low-cristobalite SiO2(101) (single-silanol coverage: 4.9 nm⁻²), band of the bend of OH bonded to Si (mixed with the bend of CH bonded to two C and Hf; Si-O stretch of OH bonded to Si; the lower in wavenumber of 2 such; one mode per cell) at the reacting site before the step O-Hf(C5H5)2Cl* + H2O → O-Hf(C5H5)2(OH)* + HCl (earlier: HfCp2Cl2 binds at O-H and loses Cl as HCl), 1.6 nm² surface cell; r2SCAN+rVV10 (remark: not checked against measurements); IR band intensity per simulation cell (electric field along the surface normal): 19 km/mol
bare Si(001)-2×1, band of the bend of GeH bonded to Ge and two Si (2 modes per cell) at the reacting site after the step SiHCl3(g) → SiCl3* + H* (at the two atoms of one dimer (bare Ge and bare Ge)), 2.4 nm² surface cell; PBEsol (remark: not checked against measurements; the product may have lower forms; rough, from few k-points); in-plane infrared intensity Ix + Iy per cell: 540 km/mol